Simulation summary

Compound; Space group; Case; Theory; Remark; Result; experimental value
Ti₂RuAg₂ intermetallic; I4/mmm, #139; -; DFT (r2SCAN); -; net moment 0.0 μB per atom; -
strontium lanthanum copper oxide Sr₂LaCu₂O₇; I4/mmm, #139; -; DFT (r2SCAN); -; net moment 0.0 μB per atom; -
Mn5RhIr4Pd; I4mm; -; DFT (r2SCAN); -; "shear modulus 125 GPa; Young's modulus 313 GPa"; -
Ti₄VC₂N₃; Immm, #71; -; DFT (r2SCAN); -; net moment 0.0 μB per atom; -
Cd₃₀SnSe₂₂S₁₀; Cm, #8; -; r2SCAN+rVV10; -; "shear modulus 15 GPa; Young's modulus 40 GPa"; -
Tl3AsSe3; R3m; -; hybrid DFT (HSE06); -; "calculated least direct gap 1.02 eV; calculated band gap with spin-orbit coupling 0.92 eV"; band gap = 1.3 eV
strontium thorium nitride SrTh₂N₃; P3̄m1, #164; -; DFT (r2SCAN); -; "density 9.17 g/cm³; energy above competing phases 14 meV/atom; cohesive energy 6.26 eV/atom; states at Fermi level 0.26 per eV per atom"; -
copper gallium aluminum telluride Cu₂GaAlTe₄; I4̄, #82; (101) slab; r2SCAN+rVV10; -; surface energy 0.6 J/m²; -
Th₂Ir₂Pt₄Ga intermetallic; C2, #5; (001) slab; RPBE; -; "adsorption energy of H by RPBE -0.27 eV; adsorption energy of CH3 by RPBE 1.16 eV; adsorption energy of H less that of CH3 by RPBE -1.43 eV"; -
terbium scandium sulfide Tb₃ScS₆; Ia3̄, #206; -; DFT (r2SCAN); -; bulk modulus 71 GPa; -
GeAs; P-1; -; DFT (r2SCAN); -; "density 3.26 g/cm³; energy above competing phases 29 meV/atom; cohesive energy 3.41 eV/atom"; GeAs (tetragonal high-pressure phase (distorted NaCl), quenched, I4mm): density = 6.1 g/cm³ (X-ray density)
NaAgBeSiS₄; Pc, #7; -; DFT (r2SCAN); -; net moment 0.0 μB per atom; -
LiMgMnV₆O₁₂; Imma, #74; -; hybrid DFT (HSE06); the magnetic order is undecided; net moment 0.3 μB per atom; -
BiInO₃ (bismuth indate); I4/m, #87; -; hybrid DFT (HSE06); -; calculated least direct gap 3.64 eV; -
palladium titanium tin oxide PdTi₃Sn₁₂O₃₂; Fmmm, #69; -; r2SCANh; -; volume 12 Å³ per atom; -
gadolinium lutetium aluminum oxide GdLu₂Al₅O₁₂; I4₁22, #98; -; PBEsol, at the ground state's structure; -; estimated depth of Ce³⁺'s 5d level below the conduction band 0.70 eV; -
Zr5N6; Cmcm; -; DFT (r2SCAN); -; energy of formation -1.8 eV per atom; -
Sc₇O₃N₄; R3, #146; -; DFT (r2SCAN); -; "density 4.44 g/cm³; energy above competing phases 0 meV/atom; cohesive energy 6.69 eV/atom; states at Fermi level 0.23 per eV per atom"; -
Al₄Si₃₃C₃₆; P3m1, #156; spin-restricted; DFT (r2SCAN); -; volume 10 Å³ per atom; -
Bi2Te3; P-31c; -; r2SCAN+D4; -; energy of formation -0.3 eV per atom; Bi2Te3 (hexagonal, R-3m): formation enthalpy = -78.7 kJ/mol, or -0.163 eV/atom (298 K)
CsMgWN3; C2221; -; hybrid DFT (HSE06); -; calculated band gap 2.1 eV; -
PtTe3; P-3m1; -; r2SCAN+rVV10; -; bulk modulus 52 GPa; -
sillimanite (Al2SiO5); Pnma; ion: H, by: interstitial, directions: 1; a learned potential (on structures that it relaxed and DFT didn't); -; migration barrier for interstitial H along the easiest path, by a learned potential 0.18 eV; -
RbW₂O₄F₅(100) surface; C2/m, #12; atoms: as cut; r2SCAN+rVV10; -; "semilocal ionisation energy 9.33 eV; semilocal electron affinity 6.03 eV"; -